Simulation summary

formula, symmetry, system, functional, perpendicular strain ε⊥ along the (0001) normal [%]
Sn4Ge7Si, #156, (0001)-plane biaxial strain: -1.6%, LDA, 0.774
Mg2Cd2Zn3O7, #160, (0001)-plane biaxial strain: +2.4%, PBE, -1.725
GeSi7C8, R3m, +1.6% biaxial strain in the (0001) plane, r2SCAN, -0.283
GeSi3, #156, (0001)-plane biaxial strain: -2.4%, PBEsol, 0.881